Relaxed structures from a DFT study of the reaction O-Hf(OiPr)3* → O-HfH(OiPr)2* + Me2C=O (β-hydride elimination; following O-H* + Hf(OiPr)4 → O-Hf(OiPr)3* + iPrOH; the grafted Hf is bonded to one O and one OH of the surface) on α-cristobalite SiO2(101) with 4.9 single silanols per nm²

They can include metastable forms, forms that only their symmetry keeps from distorting, and reference structures, such as a clean host or a free molecule. Many lattices were held, and may come from another functional. Learned potentials proposed many of the starting structures, and made any amorphous part.

A slab (9 C, 36 H, 1 Hf, 67 O and 32 Si atoms), relaxed in r2SCAN+rVV10 with the first 40 atoms held:
145
Lattice="12.8567 0 0 -2.0524 12.6918 0 0 0 25" pbc="T T F"
H 7.08 2.814 6
H 3.353 5.987 6
H -0.375 9.16 6
H 8.755 12.333 6
H 1.73 0.184 6.474
H 10.859 3.357 6.474
H 7.132 6.53 6.474
H 3.405 9.703 6.474
O 5.86 1.102 7.332
O 2.133 4.275 7.332
O 11.262 7.448 7.332
O 7.535 10.621 7.332
Si 6.589 2.542 7.355
Si 2.862 5.715 7.355
Si -0.866 8.888 7.355
Si 8.264 12.061 7.355
Si 2.254 0.294 7.843
O 9.266 0.518 7.774
Si 11.383 3.467 7.843
O 5.539 3.691 7.774
Si 7.656 6.64 7.843
O 1.812 6.864 7.774
Si 3.929 9.813 7.843
O 10.942 10.037 7.774
O 0 2.816 7.898
O 9.129 5.989 7.898
O 5.402 9.162 7.898
O 1.675 12.335 7.898
Si 5.232 0.017 8.345
O 2.383 1.84 8.29
Si 1.505 3.19 8.345
O 11.512 5.013 8.29
Si 10.634 6.363 8.345
O 7.785 8.186 8.29
Si 6.907 9.536 8.345
O 4.058 11.358 8.29
O 7.806 2.577 8.414
O 4.078 5.75 8.414
O 0.351 8.923 8.414
O 9.48 12.096 8.414
Si 9.107 1.719 8.854
O 10.408 2.676 8.867
Si 5.38 4.893 8.851
O 6.681 5.851 8.865
Si 1.652 8.063 8.853
O 2.953 9.021 8.866
Si 10.781 11.238 8.854
O -0.775 12.195 8.866
O 5.225 0.684 9.814
O 1.525 3.835 9.822
O 10.656 7.003 9.825
O 6.916 10.189 9.823
O 5.203 4.311 10.347
O 1.468 7.46 10.34
O 8.924 1.144 10.357
O 10.587 10.66 10.351
O 0.049 2.189 11.241
O 5.453 8.539 11.238
O 1.717 11.732 11.235
Si 4.545 0.459 11.26
Si 0.842 3.603 11.26
O 9.183 5.362 11.253
Si 9.978 6.775 11.265
Si 6.251 9.946 11.268
O 3.548 1.674 11.623
O -0.174 4.821 11.577
O 8.968 7.992 11.587
O 5.233 11.152 11.626
Si 9.401 1.368 11.89
Si 5.666 4.548 11.881
Si 1.934 7.707 11.874
Si 11.078 10.876 11.883
O -0.313 10.258 12.125
O 10.865 0.757 12.164
O 7.13 3.929 12.168
O 5.798 6.12 12.226
O 3.403 7.094 12.153
O 2.058 9.278 12.19
O -1.666 12.448 12.24
O 9.509 2.935 12.259
O 5.747 0.497 12.351
Si 12.419 1.135 12.38
O 1.985 3.63 12.4
Si 8.678 4.313 12.389
O 11.132 6.795 12.401
Si 4.95 7.485 12.371
O 7.415 9.971 12.391
Si 1.239 10.663 12.372
Si -0.393 5.935 12.736
Si 8.742 9.111 12.74
Si 4.996 12.319 12.715
O 8.34 0.587 12.841
Si 3.323 2.798 12.781
O 4.599 3.798 12.832
O 0.873 6.937 12.828
O 10.013 10.105 12.835
O -0.192 1.805 13.846
O 5.191 8.151 13.839
O 1.557 11.292 13.801
O 8.921 4.98 13.859
H 6.109 8.158 14.148
H 0.717 1.762 14.183
O 3.011 2.15 14.224
H 9.84 4.959 14.167
O -0.738 5.204 14.152
O 8.388 8.385 14.157
O 4.593 11.658 14.17
H -0.32 4.351 14.324
H 8.78 7.52 14.325
H 4.941 10.803 14.465
H 6.597 2.081 14.613
H 3.774 1.78 14.752
H -1.003 12.047 14.916
H 2.922 7.983 15.257
Hf 2.527 11.799 15.445
O 5.064 1.035 15.487
H 4.922 3.698 15.488
C 6.172 1.931 15.618
H -0.968 10.399 15.559
H 1.463 8.824 15.833
C -1.197 11.439 15.805
H 10.596 11.512 16.049
H 7.577 0.365 16.142
C 5.681 3.269 16.145
C 2.375 8.304 16.148
H 6.513 3.975 16.207
O 3.605 10.372 16.234
H 1.651 1.325 16.457
C 7.227 1.326 16.526
H 8.089 1.994 16.607
H 5.083 8.171 16.577
O 1.027 11.783 16.627
H 2.076 7.415 16.712
C 3.252 9.216 16.992
C -0.338 11.924 16.962
H 5.251 3.144 17.143
C 1.434 0.683 17.317
C 4.523 8.522 17.448
H 6.814 1.175 17.529
H 0.387 0.819 17.601
H -0.528 11.294 17.843
H 2.683 9.549 17.873
H 5.152 9.209 18.018
H 2.067 1.004 18.148
H 4.288 7.659 18.077

A slab (9 C, 36 H, 1 Hf, 67 O and 32 Si atoms), relaxed in r2SCAN+rVV10 with the first 40 atoms held:
145
Lattice="12.8567 0 0 -2.0524 12.6918 0 0 0 27.5" pbc="T T F"
H 7.08 2.814 6
H 3.353 5.987 6
H -0.375 9.16 6
H 8.755 12.333 6
H 1.73 0.184 6.474
H 10.859 3.357 6.474
H 7.132 6.53 6.474
H 3.405 9.703 6.474
O 5.86 1.102 7.332
O 2.133 4.275 7.332
O 11.262 7.448 7.332
O 7.535 10.621 7.332
Si 6.589 2.542 7.355
Si 2.862 5.715 7.355
Si -0.866 8.888 7.355
Si 8.264 12.061 7.355
Si 2.254 0.294 7.843
O 9.266 0.518 7.774
Si 11.383 3.467 7.843
O 5.539 3.691 7.774
Si 7.656 6.64 7.843
O 1.812 6.864 7.774
Si 3.929 9.813 7.843
O 10.942 10.037 7.774
O 0 2.816 7.898
O 9.129 5.989 7.898
O 5.402 9.162 7.898
O 1.675 12.335 7.898
Si 5.232 0.017 8.345
O 2.383 1.84 8.29
Si 1.505 3.19 8.345
O 11.512 5.013 8.29
Si 10.634 6.363 8.345
O 7.785 8.186 8.29
Si 6.907 9.536 8.345
O 4.058 11.358 8.29
O 7.806 2.577 8.414
O 4.078 5.75 8.414
O 0.351 8.923 8.414
O 9.48 12.096 8.414
Si 9.106 1.719 8.854
O 10.408 2.675 8.867
Si 5.379 4.893 8.851
O 6.68 5.851 8.865
Si 1.652 8.064 8.853
O 2.953 9.021 8.866
Si 10.781 11.238 8.854
O -0.775 12.195 8.866
O 5.225 0.683 9.814
O 1.522 3.833 9.823
O 10.654 7.002 9.826
O 6.917 10.19 9.822
O 5.201 4.309 10.346
O 1.469 7.46 10.34
O 8.924 1.143 10.357
O 10.584 10.661 10.351
O 0.049 2.187 11.247
O 5.458 8.535 11.234
O 1.717 11.729 11.232
Si 4.544 0.457 11.259
Si 0.841 3.602 11.262
O 9.186 5.359 11.258
Si 9.98 6.772 11.268
Si 6.252 9.944 11.267
O 3.546 1.671 11.623
O -0.173 4.82 11.58
O 8.967 7.987 11.594
O 5.231 11.147 11.626
Si 9.4 1.365 11.892
Si 5.666 4.544 11.88
Si 1.936 7.707 11.874
Si 11.076 10.873 11.882
O -0.315 10.254 12.118
O 10.865 0.754 12.167
O 7.13 3.925 12.163
O 5.799 6.116 12.225
O 3.406 7.095 12.151
O 2.059 9.279 12.19
O -1.666 12.444 12.244
O 9.508 2.931 12.263
O 5.746 0.493 12.351
Si 12.419 1.131 12.385
O 1.987 3.629 12.4
Si 8.677 4.309 12.391
O 11.135 6.795 12.402
Si 4.954 7.483 12.369
O 7.416 9.971 12.39
Si 1.236 10.661 12.369
Si -0.391 5.935 12.738
Si 8.741 9.11 12.743
Si 4.994 12.314 12.715
O 8.338 0.582 12.841
Si 3.323 2.794 12.782
O 4.599 3.794 12.832
O 0.877 6.936 12.829
O 10.014 10.103 12.837
O 5.197 8.151 13.835
O 1.548 11.293 13.799
O -0.191 1.799 13.852
O 8.913 4.975 13.862
H 6.116 8.16 14.143
H 0.718 1.755 14.188
O 3.01 2.147 14.225
H 9.829 4.953 14.177
O -0.734 5.206 14.156
O 8.384 8.389 14.162
O 4.59 11.651 14.169
H -0.317 4.353 14.329
H 8.773 7.524 14.332
H 4.933 10.793 14.462
H 6.588 2.066 14.611
H 3.771 1.77 14.75
H -1.01 12.035 14.95
H 2.939 7.954 15.236
Hf 2.525 11.782 15.444
O 5.056 1.02 15.489
H 4.916 3.685 15.495
C 6.165 1.915 15.617
H -0.985 10.387 15.596
H 1.475 8.785 15.81
C -1.201 11.43 15.843
H 7.572 0.347 16.136
C 5.677 3.252 16.148
C 2.388 8.27 16.126
H 10.595 11.515 16.097
H 6.51 3.957 16.209
O 3.605 10.346 16.213
H 1.678 1.309 16.486
C 7.223 1.308 16.521
H 8.085 1.976 16.599
H 5.095 8.149 16.563
O 1.035 11.753 16.64
H 2.094 7.378 16.687
C 3.258 9.187 16.971
C -0.325 11.908 16.989
H 5.25 3.125 17.147
C 1.463 0.668 17.347
C 4.532 8.502 17.431
H 6.813 1.157 17.525
H 0.42 0.814 17.64
H 2.686 9.518 17.851
H -0.511 11.279 17.873
H 5.157 9.195 17.999
H 4.299 7.642 18.064
H 2.106 0.983 18.173

A slab (9 C, 36 H, 1 Hf, 67 O and 32 Si atoms), relaxed in r2SCAN+rVV10 with the first 40 atoms held:
145
Lattice="12.8567 0 0 -2.0524 12.6918 0 0 0 27.5" pbc="T T F"
H 7.08 2.814 6
H 3.353 5.987 6
H -0.375 9.16 6
H 8.755 12.333 6
H 1.73 0.184 6.474
H 10.859 3.357 6.474
H 7.132 6.53 6.474
H 3.405 9.703 6.474
O 5.86 1.102 7.332
O 2.133 4.275 7.332
O 11.262 7.448 7.332
O 7.535 10.621 7.332
Si 6.589 2.542 7.355
Si 2.862 5.715 7.355
Si -0.866 8.888 7.355
Si 8.264 12.061 7.355
Si 2.254 0.294 7.843
O 9.266 0.518 7.774
Si 11.383 3.467 7.843
O 5.539 3.691 7.774
Si 7.656 6.64 7.843
O 1.812 6.864 7.774
Si 3.929 9.813 7.843
O 10.942 10.037 7.774
O 0 2.816 7.898
O 9.129 5.989 7.898
O 5.402 9.162 7.898
O 1.675 12.335 7.898
Si 5.232 0.017 8.345
O 2.383 1.84 8.29
Si 1.505 3.19 8.345
O 11.512 5.013 8.29
Si 10.634 6.363 8.345
O 7.785 8.186 8.29
Si 6.907 9.536 8.345
O 4.058 11.358 8.29
O 7.806 2.577 8.414
O 4.078 5.75 8.414
O 0.351 8.923 8.414
O 9.48 12.096 8.414
Si 1.646 8.062 8.845
Si 10.781 11.239 8.848
Si 9.108 1.72 8.852
O 10.409 2.676 8.867
Si 5.378 4.893 8.855
O 6.681 5.849 8.866
O 2.952 9.015 8.869
O -0.773 12.194 8.866
O 5.255 0.693 9.81
O 1.547 3.825 9.827
O 10.65 7.002 9.827
O 6.921 10.139 9.847
O 1.402 7.444 10.316
O 10.583 10.656 10.34
O 8.937 1.14 10.354
O 5.189 4.332 10.359
O 0.108 2.14 11.227
O 1.816 11.647 11.151
Si 4.599 0.399 11.252
Si 0.894 3.556 11.273
O 9.233 5.326 11.262
Si 10.013 6.746 11.284
O 5.504 8.482 11.333
Si 6.313 9.882 11.319
O -0.131 4.755 11.62
O 3.565 1.566 11.66
O 8.996 7.945 11.653
O 5.295 11.091 11.682
Si 1.943 7.628 11.826
Si 9.448 1.351 11.879
Si 5.682 4.511 11.894
Si -1.729 10.852 11.852
O 3.408 6.974 11.978
O -0.256 10.214 12.017
O 10.914 0.725 12.122
O 7.157 3.887 12.099
O 2.116 9.195 12.177
O -1.597 12.416 12.238
O 5.793 0.432 12.349
O 9.55 2.911 12.268
O 5.795 6.063 12.331
Si 1.296 10.588 12.272
Si 12.466 1.093 12.365
O 2.042 3.556 12.411
Si 8.693 4.279 12.382
O 11.192 6.757 12.39
Si 4.906 7.411 12.402
O 7.49 9.916 12.427
Si 5.06 12.293 12.729
O 8.399 0.564 12.837
Si 3.367 2.709 12.803
O 4.649 3.699 12.836
Si -0.356 5.886 12.759
O 0.92 6.881 12.834
Si 8.836 9.084 12.801
O 10.097 10.095 12.836
O 1.6 11.243 13.698
O -0.166 1.761 13.836
O 8.845 4.938 13.862
O 5.029 7.992 13.906
H 0.732 1.691 14.194
H 9.749 5.046 14.19
O -0.692 5.18 14.188
O 4.681 11.671 14.211
O 3.042 2.073 14.252
H -0.348 4.289 14.327
O 8.731 8.44 14.282
H 4.408 8.615 14.321
H 8.246 7.612 14.368
H 5.183 10.921 14.561
H -0.291 9.366 14.749
H 3.707 1.548 14.756
H -0.854 11.847 14.906
H 7.143 1.722 15.012
H 5.842 2.928 15
Hf 2.554 11.335 15.398
C 6.486 2.323 15.645
O 4.84 0.563 15.769
C -0.552 9.253 15.806
O 3.793 9.818 15.786
H 11.253 8.958 15.855
H 10.657 11.491 16.003
C -1.128 11.704 15.957
H 6.246 8.911 16.102
H 7.11 3.002 16.234
H 0.058 8.452 16.231
H 4.006 7.928 16.544
C -0.318 10.56 16.547
O 1.063 10.893 16.512
H -0.931 12.634 16.497
C 5.649 1.443 16.555
H 4.074 2.877 16.878
C 4.217 8.963 16.852
C 5.716 9.128 17.033
H 6.324 0.827 17.172
H 5.944 10.156 17.338
C 4.744 2.247 17.472
H -0.591 10.432 17.604
H 6.094 8.452 17.804
H 2.373 9.164 17.969
H 4.135 1.583 18.09
H 5.335 2.891 18.128
C 3.448 9.267 18.124
H 3.65 10.295 18.452
H 3.757 8.593 18.927

A slab (9 C, 36 H, 1 Hf, 67 O and 32 Si atoms), relaxed in r2SCAN+rVV10 with the first 40 atoms held:
145
Lattice="12.8567 0 0 -2.0524 12.6918 0 0 0 27.5" pbc="T T F"
H 7.08 2.814 6
H 3.353 5.987 6
H -0.375 9.16 6
H 8.755 12.333 6
H 1.73 0.184 6.474
H 10.859 3.357 6.474
H 7.132 6.53 6.474
H 3.405 9.703 6.474
O 5.86 1.102 7.332
O 2.133 4.275 7.332
O 11.262 7.448 7.332
O 7.535 10.621 7.332
Si 6.589 2.542 7.355
Si 2.862 5.715 7.355
Si -0.866 8.888 7.355
Si 8.264 12.061 7.355
Si 2.254 0.294 7.843
O 9.266 0.518 7.774
Si 11.383 3.467 7.843
O 5.539 3.691 7.774
Si 7.656 6.64 7.843
O 1.812 6.864 7.774
Si 3.929 9.813 7.843
O 10.942 10.037 7.774
O 0 2.816 7.898
O 9.129 5.989 7.898
O 5.402 9.162 7.898
O 1.675 12.335 7.898
Si 5.232 0.017 8.345
O 2.383 1.84 8.29
Si 1.505 3.19 8.345
O 11.512 5.013 8.29
Si 10.634 6.363 8.345
O 7.785 8.186 8.29
Si 6.907 9.536 8.345
O 4.058 11.358 8.29
O 7.806 2.577 8.414
O 4.078 5.75 8.414
O 0.351 8.923 8.414
O 9.48 12.096 8.414
Si 1.645 8.061 8.846
Si 10.78 11.238 8.849
Si 9.107 1.72 8.855
O 10.409 2.676 8.867
Si 5.378 4.895 8.859
O 6.683 5.847 8.865
O 2.952 9.014 8.868
O -0.775 12.194 8.866
O 5.259 0.682 9.815
O 1.538 3.817 9.832
O 10.65 7.003 9.826
O 6.947 10.148 9.839
O 1.396 7.441 10.314
O 10.57 10.657 10.34
O 8.933 1.151 10.361
O 5.189 4.36 10.373
O 0.079 2.149 11.241
O 9.226 5.316 11.247
O 1.761 11.672 11.155
Si 4.581 0.403 11.251
Si 0.878 3.56 11.277
Si 10 6.741 11.275
O 5.512 8.467 11.273
Si 6.305 9.876 11.291
O 3.574 1.599 11.636
O -0.139 4.769 11.616
O 8.973 7.934 11.639
O 5.277 11.086 11.619
Si 1.921 7.656 11.827
Si 9.415 1.35 11.897
Si 5.656 4.548 11.916
Si 11.093 10.854 11.86
O 3.388 7.009 11.995
O -0.294 10.22 12.041
O 7.133 3.933 12.139
O 2.08 9.227 12.148
O 10.885 0.743 12.158
O -1.637 12.417 12.246
O 9.499 2.909 12.306
Si 1.258 10.613 12.287
O 5.765 0.402 12.363
Si 12.443 1.102 12.383
O 2.021 3.556 12.419
Si 8.678 4.298 12.39
O 5.761 6.097 12.371
O 11.168 6.758 12.392
Si 4.888 7.46 12.392
O 7.456 9.908 12.429
Si 5.035 12.252 12.705
O 8.363 0.538 12.833
Si 3.355 2.715 12.8
O 4.621 3.726 12.847
Si -0.369 5.899 12.754
O 0.897 6.904 12.832
Si 8.801 9.067 12.79
O 10.051 10.091 12.832
O 1.557 11.273 13.712
O 4.989 8.179 13.842
O -0.167 1.764 13.853
O 8.879 5 13.851
H 0.741 1.701 14.188
O 3.038 2.044 14.233
H 9.792 5.035 14.171
O -0.708 5.188 14.182
H 5.088 10.609 14.194
O 4.713 11.503 14.152
H -0.343 4.306 14.326
H 8.476 7.439 14.269
O 8.658 8.386 14.256
H 4.186 8.612 14.261
H -0.205 9.262 14.648
H 3.699 1.475 14.701
H 6.024 2.745 14.786
H 7.276 1.514 15.042
H 3.311 9.46 15.002
H -0.757 11.733 14.975
Hf 2.593 11.243 15.375
C 6.58 2.187 15.546
O 4.844 0.512 15.664
H 11.341 8.787 15.733
C -0.462 9.08 15.695
H 6.281 9.132 15.913
C -1.024 11.519 16.015
H 7.166 2.902 16.131
H 0.148 8.249 16.06
H 10.76 11.306 16.053
C 5.627 1.415 16.443
H 4.124 2.965 16.541
C -0.219 10.333 16.522
O 1.166 10.66 16.515
H -0.82 12.409 16.616
H 6.692 10.694 16.668
C 6.217 9.728 16.838
O 4.196 10.954 16.926
H 6.216 0.818 17.156
C 4.701 2.334 17.224
H 4.279 7.816 17.169
C 4.773 9.881 17.153
H 6.742 9.152 17.603
H -0.494 10.133 17.569
C 4.044 8.722 17.735
H 2.97 8.902 17.747
H 4.003 1.749 17.828
H 5.279 2.983 17.889
H 4.415 8.562 18.756

A slab (9 C, 36 H, 1 Hf, 67 O and 32 Si atoms), relaxed in r2SCAN+rVV10 with the first 40 atoms held:
145
Lattice="12.8567 0 0 -2.0524 12.6918 0 0 0 27.5" pbc="T T F"
H 7.08 2.814 6
H 3.353 5.987 6
H -0.375 9.16 6
H 8.755 12.333 6
H 1.73 0.184 6.474
H 10.859 3.357 6.474
H 7.132 6.53 6.474
H 3.405 9.703 6.474
O 5.86 1.102 7.332
O 2.133 4.275 7.332
O 11.262 7.448 7.332
O 7.535 10.621 7.332
Si 6.589 2.542 7.355
Si 2.862 5.715 7.355
Si -0.866 8.888 7.355
Si 8.264 12.061 7.355
Si 2.254 0.294 7.843
O 9.266 0.518 7.774
Si 11.383 3.467 7.843
O 5.539 3.691 7.774
Si 7.656 6.64 7.843
O 1.812 6.864 7.774
Si 3.929 9.813 7.843
O 10.942 10.037 7.774
O 0 2.816 7.898
O 9.129 5.989 7.898
O 5.402 9.162 7.898
O 1.675 12.335 7.898
Si 5.232 0.017 8.345
O 2.383 1.84 8.29
Si 1.505 3.19 8.345
O 11.512 5.013 8.29
Si 10.634 6.363 8.345
O 7.785 8.186 8.29
Si 6.907 9.536 8.345
O 4.058 11.358 8.29
O 7.806 2.577 8.414
O 4.078 5.75 8.414
O 0.351 8.923 8.414
O 9.48 12.096 8.414
Si 9.106 1.719 8.854
O 10.408 2.675 8.867
Si 5.38 4.893 8.851
O 6.68 5.851 8.865
Si 1.651 8.063 8.853
O 2.953 9.021 8.865
Si 10.78 11.238 8.854
O -0.775 12.195 8.865
O 5.226 0.685 9.814
O 1.523 3.831 9.824
O 10.654 7.003 9.825
O 6.92 10.191 9.821
O 5.204 4.312 10.348
O 1.469 7.458 10.34
O 10.583 10.658 10.35
O 8.92 1.145 10.357
O 0.047 2.185 11.246
O 5.46 8.533 11.229
O 1.716 11.728 11.225
Si 4.544 0.456 11.257
Si 0.843 3.598 11.264
O 9.192 5.354 11.256
Si 9.982 6.77 11.267
Si 6.254 9.943 11.265
O 3.548 1.67 11.623
O -0.171 4.817 11.583
O 8.966 7.982 11.594
O 5.232 11.145 11.622
Si 9.397 1.362 11.892
Si 5.668 4.547 11.882
Si 1.937 7.706 11.872
Si 11.075 10.871 11.882
O 3.408 7.095 12.149
O -0.314 10.253 12.116
O 10.862 0.75 12.159
O 7.133 3.928 12.166
O 5.801 6.118 12.229
O 2.059 9.277 12.187
O -1.668 12.443 12.242
O 9.507 2.928 12.267
O 5.744 0.488 12.35
Si 12.415 1.129 12.382
O 1.986 3.623 12.404
Si 8.681 4.309 12.392
O 11.139 6.796 12.4
Si 4.954 7.485 12.367
O 7.417 9.968 12.389
Si 1.236 10.66 12.364
Si -0.389 5.934 12.739
Si 8.742 9.105 12.743
Si 4.993 12.309 12.713
O 8.336 0.578 12.841
Si 3.327 2.793 12.784
O 4.601 3.796 12.831
O 0.88 6.933 12.83
O 10.014 10.098 12.836
O 5.196 8.161 13.831
O 1.551 11.294 13.791
O -0.202 1.796 13.851
O 8.92 4.98 13.861
H 6.114 8.164 14.143
H 0.703 1.745 14.194
O 3.023 2.146 14.228
H 9.838 4.96 14.173
O -0.737 5.208 14.158
O 8.383 8.385 14.162
O 4.587 11.64 14.164
H -0.318 4.357 14.335
H 8.764 7.515 14.328
H 4.93 10.779 14.45
H 6.639 2.008 14.61
H 3.788 1.776 14.752
H -1.001 12.007 14.888
H 2.928 7.955 15.249
Hf 2.522 11.782 15.44
O 5.073 1.015 15.49
H 4.995 3.67 15.475
H -0.961 10.363 15.543
C 6.206 1.878 15.615
H 1.467 8.778 15.847
C -1.198 11.404 15.78
H 10.593 11.474 16.016
C 5.753 3.234 16.128
C 2.388 8.267 16.148
H 7.57 0.279 16.156
H 6.602 3.922 16.167
O 3.597 10.347 16.216
H 1.633 1.301 16.417
C 7.242 1.251 16.532
H 5.106 8.165 16.548
H 8.121 1.897 16.612
O 1.019 11.764 16.62
H 2.108 7.374 16.714
C -0.35 11.903 16.939
C 3.267 9.189 16.98
H 5.334 3.134 17.134
C 1.412 0.664 17.279
C 4.551 8.514 17.423
H 6.821 1.117 17.534
H 0.362 0.796 17.554
H -0.546 11.28 17.824
H 2.705 9.518 17.868
H 5.177 9.213 17.982
H 2.036 0.995 18.113
H 4.335 7.652 18.061

A slab (6 C, 30 H, 1 Hf, 66 O and 32 Si atoms), relaxed in r2SCAN+rVV10 with the first 40 atoms held:
135
Lattice="12.8567 0 0 -2.0524 12.6918 0 0 0 27.5" pbc="T T F"
H 7.08 2.814 6
H 3.353 5.987 6
H -0.375 9.16 6
H 8.755 12.333 6
H 1.73 0.184 6.474
H 10.859 3.357 6.474
H 7.132 6.53 6.474
H 3.405 9.703 6.474
O 5.86 1.102 7.332
O 2.133 4.275 7.332
O 11.262 7.448 7.332
O 7.535 10.621 7.332
Si 6.589 2.542 7.355
Si 2.862 5.715 7.355
Si -0.866 8.888 7.355
Si 8.264 12.061 7.355
Si 2.254 0.294 7.843
O 9.266 0.518 7.774
Si 11.383 3.467 7.843
O 5.539 3.691 7.774
Si 7.656 6.64 7.843
O 1.812 6.864 7.774
Si 3.929 9.813 7.843
O 10.942 10.037 7.774
O 0 2.816 7.898
O 9.129 5.989 7.898
O 5.402 9.162 7.898
O 1.675 12.335 7.898
Si 5.232 0.017 8.345
O 2.383 1.84 8.29
Si 1.505 3.19 8.345
O 11.512 5.013 8.29
Si 10.634 6.363 8.345
O 7.785 8.186 8.29
Si 6.907 9.536 8.345
O 4.058 11.358 8.29
O 7.806 2.577 8.414
O 4.078 5.75 8.414
O 0.351 8.923 8.414
O 9.48 12.096 8.414
Si 9.106 1.719 8.854
O 10.407 2.675 8.867
Si 5.38 4.895 8.851
O 6.681 5.851 8.864
Si 1.65 8.062 8.851
O 2.952 9.02 8.866
Si 10.782 11.237 8.856
O -0.776 12.197 8.864
O 5.222 0.677 9.818
O 1.521 3.831 9.824
O 10.648 7.002 9.826
O 6.923 10.189 9.822
O 1.454 7.448 10.331
O 8.915 1.142 10.355
O 5.204 4.328 10.353
O 10.604 10.659 10.355
O 0.035 2.188 11.239
O 5.458 8.528 11.223
O 1.702 11.734 11.248
Si 4.538 0.456 11.262
Si 0.832 3.6 11.259
O 9.188 5.357 11.263
Si 9.976 6.774 11.269
Si 6.252 9.936 11.262
O 3.549 1.678 11.621
O -0.182 4.82 11.574
O 8.962 7.988 11.596
O 5.223 11.137 11.61
Si 9.389 1.359 11.89
Si 5.663 4.562 11.889
Si 1.929 7.696 11.861
Si 11.08 10.878 11.893
O 3.402 7.085 12.117
O 10.854 0.749 12.157
O 7.125 3.937 12.171
O 2.054 9.269 12.163
O -0.312 10.268 12.164
O -1.671 12.453 12.245
O 9.494 2.924 12.265
O 5.797 6.128 12.258
O 5.737 0.478 12.358
Si 12.405 1.134 12.38
O 1.974 3.622 12.401
Si 8.676 4.31 12.397
O 11.136 6.802 12.398
Si 4.939 7.492 12.367
O 7.409 9.967 12.393
Si 1.248 10.653 12.386
Si -0.396 5.933 12.735
Si 8.738 9.11 12.747
Si 4.988 12.296 12.705
O 8.328 0.567 12.835
Si 3.319 2.802 12.778
O 4.589 3.807 12.827
O 0.877 6.926 12.824
O 10.007 10.109 12.834
O -0.217 1.811 13.845
O 5.145 8.199 13.822
O 1.62 11.247 13.819
O 8.919 4.969 13.869
O -0.752 5.201 14.147
H 0.682 1.751 14.201
O 3.02 2.152 14.225
H 9.837 4.951 14.18
H 6.034 8.137 14.199
O 8.392 8.395 14.169
O 4.596 11.6 14.156
H 6.487 2.25 14.317
H -0.328 4.355 14.333
H 8.792 7.536 14.348
H 4.931 10.712 14.354
H 3.796 1.833 14.757
H -1.06 12.097 14.949
O 5.19 1.116 15.428
C 6.247 2.083 15.378
Hf 2.548 11.928 15.42
H 4.869 3.759 15.489
H -0.842 10.452 15.567
H 7.823 0.618 15.667
C -1.161 11.463 15.836
H 6.547 4.152 15.885
H 8.293 2.287 16.019
C 5.768 3.39 15.985
C 7.479 1.56 16.096
H 10.64 11.432 16.12
H 3.524 10.639 16.335
H 1.474 1.411 16.503
O 1.05 12.016 16.577
H 5.55 3.252 17.048
C -0.31 12.018 16.966
H 7.255 1.403 17.156
C 1.341 0.738 17.356
H 0.295 0.772 17.671
H -0.397 11.36 17.844
H 1.965 1.102 18.176
